At the DFT (r2SCAN) level, asymmetric high-angle Σ27 GB in fcc Cu (35.4°) with (1 4̄ 1) and (1̄1 4̄ 5) terminating planes and interstitial O (site ranked 83 of 91 by stability with a machine-learned interatomic potential (1 = most stable), 1.23 solute atoms/nm²) (remark: not checked against measurements) shows a solute segregation energy with respect to the most stable solute site in bulk Cu (negative for attraction) of -0.26 eV.